At the DFT-r2SCAN level, rhombohedral CdZn3SnO6 (R3m) (+4.5% shear strain between [1-100] and [0001]) shows an average nearest-neighbour interatomic distance of 2.017 Å, a minimum distance from Sn to its nearest neighbors of 2.030 Å and a maximum first-shell Sn–neighbour separation r_max of 2.267 Å. At the DFT-r2SCAN level, tetragonal HfNi4S4 (I-42m) (+1% biaxial strain in the (110) plane, other dimensions held) shows an average nearest-neighbour interatomic distance of 2.237 Å, a minimum distance from Hf to its nearest neighbors of 2.398 Å and a maximum first-shell Hf–neighbour separation r_max of 2.702 Å. At the DFT-PBEsol level, tetragonal Co3Pt (I4/mmm) (-4.5% uniaxial strain along [001], other dimensions held) shows an average nearest-neighbour interatomic distance of 2.490 Å, a minimum distance from Co to its nearest neighbors of 2.490 Å and a maximum first-shell Co–neighbour separation r_max of 2.550 Å. According to DFT-PBEsol, monoclinic MnCu3Fe6Al6 (C2) (+1% biaxial strain in the (010) plane, other dimensions held) has an average nearest-neighbour interatomic distance of 2.425 Å, a minimum distance from Cu to its nearest neighbors of 2.452 Å and a maximum first-shell Cu–neighbour separation r_max of 3.057 Å.